Compound	System	Method	Remark	Result
α-cristobalite SiO2(101) with 4.9 single silanols per nm²	reaction O-Ni(C5H5)* + H2O + H2O → O-Ni(OH)* + CpH + H2O (co-reactant's ligand exchange; following O-H* + NiCp2 → O-Ni(C5H5)* + CpH; the grafted Ni is bonded to one O of the surface), 1.63 nm² cell	ωB97M-V//r2SCAN+rVV10	r2SCAN+rVV10 missed its lab check on barriers; a higher saddle may lie on the way; a spin crossing wasn't calculated; the path was followed in a higher electronic state	barrier height referenced to the adsorbed state 2.38 eV; ETS relative to separated reactants 0.73 eV; barrier for the back reaction of the adsorbed products 0.71 eV; overall energy barrier including desorption (largest rise from any state to a later one) 2.38 eV
Si(111) with a monolayer of H (one on each outermost Si atom)	etch step Br2(g) → Br (on a further Si) + Br (on a further Si), with the surface's Si-Si parted, and Si-H formed (the first reaction of Br2 near the Ge-Si back bond of (*Si)GeBr3), simulation cell of 1.15 nm²	HSE06-D3(BJ)//r2SCAN+rVV10	r2SCAN+rVV10 missed its lab check on barriers; another bond may react more easily	E_act (adsorbed reactants → TS) 1.00 eV; TS energy relative to isolated reactants 0.55 eV; Ea (reverse) 0.62 eV; overall energy barrier (largest rise from any state to a later one) 1.00 eV